Simulation summary

TiZrHfS6 [P3m1], -1.5% uniaxial strain parallel to [11-20]
functional: rVV10
calculated band gap: 0.35 eV

SnCdNa2Te4 [I-4]
functional: r²SCAN+D3(BJ)-ATM
electron band mass: 0.29 mₑ

MoWFe6Si4 [I4/mmm]
functional: SCAN
remark: doubtful: it includes the strain energy of another functional's geometry
energy relative to the composition-weighted average of WFe3Si2 and MoFe3Si2 in their P4/mmm forms: -0.652 meV atom⁻¹

Mn3Al2Nb [P4/mmm]
functional: LDA
E_f: -0.15 eV/atom